## added Al atom in a-TiSi, geometry-optimized from the largest cavities, site average
RPBE on r2SCAN geometries results
remark: the same calculation in r2SCAN missed its lab check; a learned potential made the glass; other atoms move most in some hops; some hops don't start from their lowest state; single hops understate the barrier to diffusion
barrier of the easiest single hop: 0.93 eV
solution energy at the easiest hop's saddle (against bulk Al): 1.47 eV

## Y,F-codoped polar orthorhombic ZrO2 (Pca2₁) with Y on 6.25% of cation sites and F on 3.12% of anion sites, fully relaxed at zero stress, one Zr30Y2O62F2 special quasirandom structure, uniform switching path that exchanges the polar and spacer layers
HSE06 on r2SCAN+rVV10 geometries results
remark: not checked against measurements
switching barrier: 54.9 meV per formula unit

## Si(100)-(2×1):Cl with one Cl on each dimer atom, etch step (*Si)SiCl3 + HCl(g) → *SiH + SiCl4(g) (HCl breaking the last Si-Si back bond; once the site has reacted with 2 HCl), 1.18 nm² supercell
transition-state theory on ωB97M-V//r2SCAN+rVV10 results
remark: r2SCAN+rVV10 missed its lab check on barriers; a higher saddle may lie on the way; a lower path may exist; includes the strain of a crowded layer; other bonds change too
log10 of the rate of crossing the barrier in s⁻¹ (from the gas at 1 Torr, per free site, 25 °C): -26.6
log10 of the rate of crossing the barrier in s⁻¹ (from the gas at 1 Torr, per free site, 250 °C): -13.9
log10 of the rate of crossing the barrier in s⁻¹ (from the gas at 1 Torr, per free site, 600 °C): -7.1
log10 of the rate constant of crossing the barrier in s⁻¹ (from the adsorbed state, 25 °C): -20.6
log10 of the rate constant of crossing the barrier in s⁻¹ (from the adsorbed state, 250 °C): -7.1

## amorphous Si3N4 with 4.3 NH2 and 4.3 NH per nm², reaction N-H* + Hf(OtBu)4 → N-Hf(OtBu)3* + tBuOH (Hf(OtBu)4 = tetrakis(tert-butoxo)hafnium) at a full inhibitor layer of acetylacetone (enol) (bound by Hacac + NH2* → C5H7O2* + NH3; 3.4 per nm²), 1.16 nm² cell
ωB97M-V//r2SCAN+rVV10 results
remark: not checked against measurements; from a constrained structure, not a true saddle; its edge-sharing tetrahedra may be unusually reactive; one patch of a glass that a learned potential made; other bonds change too; the slab has a lower form
transition-state energy (relative to the separated reactants): 6.71 eV
shift of the transition-state energy by the inhibitor (inhibited less uninhibited surface, each at its best site): 7.79 eV

## gas-phase negative ion formation via e⁻ + GeCl(OH)3 → Ge(OH)3⁻ + Cl
PBE0-D3(BJ)//ωB97X-D3(BJ) results
remark: not checked against measurements
thermochemical threshold energy at 0 K: 1.68 eV

## CuAu-ordered GaAlAs2, Ru_Ga, alloy with an ordered atomic arrangement
G₀W₀@r2SCAN + r2SCAN relaxation energies results
remark: less sure for a partly filled d or f shell; not converged with the cell's size; not checked against measurements
transition level above valence band (+1/0): 0.96 eV

## Ir(111)-(2×2)-O (θ = 1/4, fcc sites), O atom (bonded to C, and to Ir of the surface) of intact adsorbed acetone, coverage = 0.98/nm2
r2SCAN on r2SCAN+rVV10 geometries results
Bader charge of O (ground state): -1.14 e
Bader charge of O (with the core hole, counting its charge): -0.73 e
adsorbate's gain of Bader electrons with the core hole (which overstates the charge transfer): 0.71

## oxidation by aqueous H2O2 of the Si–Si bond in silicon modeled as a SiH2(OH)–SiF3 cluster, stepwise oxidation mechanism, 3 additional explicit waters, etchant concentration 1 mol/L
LC-ωPBE-D3(BJ)/SMD//B3LYP-D4 results
remark: this method missed its lab check
Gibbs energy barrier at 25 °C (largest rise from the reactants or any minimum reached first): 67.0 kJ/mol
log10 of the Eyring rate per bond in s⁻¹ (25 °C, 1 mol/L of etchant): 1.1

## one B atom filling a single W vacancy 3.1 Å beneath the Si-terminated (112) facet of tetragonal-phase WSi2, structural relaxation displaces boron from the site
rev-vdW-DF2 results
remark: a host atom moved far off its site; metastable, as the impurity lies lower away from the site
height of B above the clean surface's top atoms: -3.79 Å
displacement of B from the lattice site: 0.89 Å
distance from B to the nearest Si: 2.01 Å
distance from B to the nearest W: 2.42 Å
Bader charge of B: -1.22 e
largest displacement of a host atom: 1.36 Å

## diffusion of the Co self-interstitial along the coincidence interface of B20 CoSi(001) with Ti-terminated TiN(111), 6:15 coincidence cell, rotation angle 0°, TiN strained by 1.5% and -2.4%
RPBE results
remark: the same calculation in r2SCAN missed its lab check; an idealized interface; the defect's lowest form includes an antisite, and might come apart; not relaxed in its magnetic state; the interface was relaxed in a higher electronic state
segregation energy from the same defect in bulk CoSi (negative if bound): -2.98 eV

## the gas-phase reaction SiCl3(CH2CH2CH3) + Si(OH)3(Si(OH)3) → Si(OH)3(SiCl2(CH2CH2CH3)) + SiCl(OH)3, second reactant: a molecular model of an oxygen vacancy, which is an Si-Si bond; surface modeled: silica
ωB97X-D3(BJ) results
Si-Cl distance (reacting bond in the first reactant): 2.04 Å
Si-Cl Mayer bond order (reacting bond in the first reactant): 1.20
Hirshfeld charge on the Si in the first reactant: 0.36 e
Si-Si distance (reacting bond in the second reactant): 2.32 Å
Si-Si Mayer bond order (reacting bond in the second reactant): 0.88
Hirshfeld charge on the Si at the reaction site in the second reactant: 0.42 e

## methylated amorphous SiO2 (a model of SiOCH), with 2.8 Si-CH3 and 1.4 OH per nm², butyltrihydroxysilane adsorbed, 1.45 nm² cell
rev-vdW-DF2//r2SCAN+rVV10 results
remark: not checked against measurements; one patch of a glass that a learned potential made; the slab may have a lower form
molecular adsorption energy (negative if bound): -1.06 eV

## amorphous multicomponent oxide with In, Ga and Zn cations in a mole ratio of 2:2:1, O atom (bonded to 2 In and 2 Zn; 3.88 Å from the defect) at interstitial H (charge -1; as H on metal; nearest metals In at 1.8 Å, In at 1.9 Å, Ga at 2.7 Å, Ga at 3.2 Å and In at 3.4 Å)
r2SCAN results
remark: not checked against measurements; a learned potential made the glass; usually not the lowest form at this charge; without the cell's charged background, about 0.2 eV higher per unit of positive charge; with the core hole its sign may differ
initial-state O 1s binding-energy shift (relative to its element's mean in the defect-free film): 0.10 eV
initial-state O 1s binding-energy shift (relative to the same atom without the defect): -0.15 eV

## antiparallel bilayer of MoSi2N4 sliding from AbBcBbA BaAcAaB to AbBcBbA CbBaBbC stacking, site letters run upward through the stack, cations lowercase and anions uppercase
LDA results
remark: not checked against measurements
lattice constant (fixed at the lone layer's): 2.878 Å
sliding barrier (out of AbBcBbA BaAcAaB stacking): 39.06 meV per unit cell
sliding barrier per area (out of AbBcBbA BaAcAaB stacking): 5.443 meV/Å²
sliding barrier (out of AbBcBbA CbBaBbC stacking): 0.20 meV per unit cell
peak interlayer shear stress (out of AbBcBbA BaAcAaB stacking): 1139 MPa

## bare Ru(0001), bis(ethylcyclopentadienyl)ruthenium adsorbed on a full inhibitor layer of butanoic acid (bound by nPrCOOH → C4H7O2* + ½ H2; 6.3 per nm²), less one molecule per cell,, 1.57 nm² cell, gas at 10 Pa
transition-state theory on optB88-vdW//r2SCAN+rVV10 results
remark: not checked against measurements; with estimated vibrations
log10 of the equilibrium fractional coverage by the intact molecule, ignoring reactions (250 °C): -8.5

## pristine W(110), surface W atom (bonded to 10 W, and to N of the adsorbate; level with the adsorbate-free surface's top heavy atom) beside reacted trisilylamine (split into H8NSi3 (on W) and H (on W)), coverage = 0.88/nm2
PBEsol ΔSCF on r2SCAN+rVV10 geometries results
remark: its lab check passed, but had no case like this; other products may be lower
core-level W 4f7/2 binding energy (from the Fermi level, calibrated to one measured line): 31.32 eV
core-level W 4f7/2 binding-energy shift (relative to the substrate's own line): -0.07 eV

## gas-phase electron-impact dissociative ionization e + Ga(OH)3 → Ga(OH)2⁺ + OH + 2e
B2GP-PLYP-D3(BJ)//ωB97X-D3(BJ) results
remark: not checked against measurements
thermochemical threshold energy at 0 K: 12.09 eV

## freestanding (111)-oriented monoclinic Hf0.5Zr0.5O2 (P21/c) thin film with a thickness of 5 cation layers, layer-by-layer Hf/Zr alternation, 4 O per surface exchanged for F (2 F per O) in a 49 Å² cell
r2SCAN+rVV10 results
remark: not checked against measurements
mean bond length of O bound to 3 cations (at the face with the lower vacuum level): 2.07 Å
mean Bader charge of O bound to 3 cations (at the face with the lower vacuum level): -1.29 e
mean bond length of O bound to 4 cations (at the face with the lower vacuum level): 2.22 Å
mean Bader charge of O bound to 4 cations (at the face with the lower vacuum level): -1.35 e

## GaSb(110) clean surface, reaction Al (adatom) + Ga (top layer) → Al (top layer) + Ga (adatom) (an adatom's exchange into the top layer), 1.58 nm² supercell
transition-state theory on HSE06-D3(BJ)//r2SCAN+rVV10 results
remark: not checked against measurements; its electronic state is in doubt
log10 of the rate constant of crossing the barrier in s⁻¹ (400 °C): 7.3
log10 of the rate constant of crossing the barrier in s⁻¹ (550 °C): 8.3
log10 of the rate constant of crossing the barrier in s⁻¹ (700 °C): 9.0

## amorphous InZnO_x (In/Zn = 1/3), In atom (bonded to 5 O; to 6 O without the defect; 2.21 Å from the defect) at an O vacancy (charge 0; the missing O was bonded to 1 In and 3 Zn; nearest metals Zn at 1.7 Å, Zn at 1.9 Å, In at 2.2 Å, Zn at 2.4 Å and Zn at 3.1 Å)
HSE06 on r2SCAN geometries results
remark: such values missed their lab check, which had only other elements; a learned potential made the glass; it may ionize in a larger cell
quadrupole coupling C_Q of ¹¹⁵In: 225 MHz

## gas-phase ion-pair formation e⁻ + InMe(NH3) → In(NH3)⁺ + CH3⁻ + e⁻
ωB97M-V//ωB97X-D3(BJ) results
remark: not checked against measurements
thermochemical threshold energy at 0 K: 7.16 eV

## V_O with added N near the a-SiO2/a-InGaZnO4 interface, a-InGaZnO4 side of interface 1, d = 3.3 Å
TASK results
remark: one site in one model; a metastable level in HSE06; the glass itself may hold the carrier; the same calculation in HSE06 missed its lab check
transition level above valence band of amorphous InGaZnO4 (0/-1): 0.94 eV

## freestanding (111)-oriented monoclinic ZrO2 (P21/c) thin film with a thickness of 5 cation layers, 49 Å² surface cell, 4 O swapped for NH on each of the top and bottom faces
one-shot HSE06 on r2SCAN+rVV10 orbitals and geometries results
remark: this method missed its lab check; sensitive to the arrangement of H; the k-mesh can miss a band edge
ionisation energy (from the bulk band edge, mean of both faces): 6.33 eV

## (2,4-dimethylpentadienyl)(ethylcyclopentadienyl)ruthenium adsorbed on amorphous Al2O3 with 7.2 OH per nm², associative (non-dissociative) adsorption at 0.90 nm⁻²
ωB97M-V//r2SCAN+rVV10 results
remark: not checked against measurements; one small patch, and a learned potential made the glass; the surface is metastable, as it has a lower form
adsorption energy (negative if bound): -1.37 eV